{"compound": "InP(100)-(2×2), ending in P dimers with one H each", "system": "etch step *In + *PH + HF(g) + NH3(g) → *In-F + *PH-H + NH3(g) (HF splitting its H-F bond over In and PH, with NH3 as the proton's relay), 1.39 nm² cell", "method": "r2SCAN+rVV10", "In-F distance at the transition state (a bond that the reaction forms) [Å]": 2.13, "N-H distance at the transition state (a bond that the reaction forms) [Å]": 1.02, "P-H distance at the transition state (a bond that the reaction forms) [Å]": 1.75, "F-H distance at the transition state (a bond that the reaction breaks) [Å]": 2.18, "N-H distance at the transition state (a bond that the reaction breaks) [Å]": 1.29, "lower bound on the transition state's imaginary frequency [cm-1]": 751}